Simulation summary

Calculations on a sheet of TiZrSe4 in No. 10 (3 layers) with LDA (remark: doubtful) yield a density of electronic states g(E) within roughly 0.2 eV on either side of the Fermi level of 0.206 states/eV per atom.